Computed values

rock-salt NaBr in Fm-3m, at 4 GPa / GW (G₀W₀@PBE) / calculated minimum direct energy gap 7.050 eV [measured: NaBr (NaCl structure, Fm-3m) at ambient pressure: band gap = 7.5 eV (approximate value)]
rock-salt CaO, under an applied pressure of 20 GPa / GW (G₀W₀@PBE) / calculated minimum direct energy gap 6.200 eV [measured: CaO (NaCl structure, Fm-3m) at ambient pressure: smallest direct gap = 6.88 eV (2 K, at X)]
SiC in P3m1, under an applied pressure of 2.5 GPa / DFT-HSE06 / calculated minimum direct energy gap 3.926 eV [measured: SiC (cubic, F-43m) at ambient pressure: smallest direct gap = 6.0 eV (300 K)]
rock-salt SrSe, under an applied pressure of 2 GPa / GW (G₀W₀@PBE) / calculated minimum direct energy gap 4.004 eV [measured: SrSe (NaCl structure, Fm-3m) at ambient pressure: smallest direct gap = 4.47 eV (2 K, at X)]